First-principles data

## TlSnBrF₂ (P2₁/m)
r2SCAN+rVV10 results
electrons per atom (filled shells, Sn 5p): 1.0
band centre from the valence band top (filled shells, Sn 5p): -3.48 eV
electrons per atom (filled shells, Br 4p): 5.4
band centre from the valence band top (filled shells, Br 4p): -1.59 eV
electrons per atom (filled shells, F 2p): 5.6
band centre from the valence band top (filled shells, F 2p): -4.54 eV

## SrRhBi (P2₁/m)
r2SCAN+rVV10 results
electrons per atom (filled shells, Rh 4d): 8.6
band centre from the Fermi level (filled shells, Rh 4d): -2.10 eV
electrons per atom (filled shells, Bi 6s): 1.8
band centre from the Fermi level (filled shells, Bi 6s): -11.03 eV
electrons per atom (filled shells, Bi 6p): 3.9
band centre from the Fermi level (filled shells, Bi 6p): -2.53 eV

## (H₃O)LiSO₄ (Pna2₁)
r2SCAN results
electrons per atom (filled shells, H 1s): 0.4
band centre from the valence band top (filled shells, H 1s): -8.32 eV
electrons per atom (filled shells, S 3p): 1.2
band centre from the valence band top (filled shells, S 3p): -5.73 eV
electrons per atom (filled shells, O 2p): 4.9
band centre from the valence band top (filled shells, O 2p): -3.06 eV

## Bi₃O₄F (C2/m)
r2SCAN+rVV10 results
electrons per atom (filled shells, Bi 6s): 1.7
band centre from the valence band top (filled shells, Bi 6s): -8.22 eV
electrons per atom (filled shells, Bi 6p): 1.4
band centre from the valence band top (filled shells, Bi 6p): -3.46 eV
electrons per atom (filled shells, O 2p): 5.0
band centre from the valence band top (filled shells, O 2p): -2.34 eV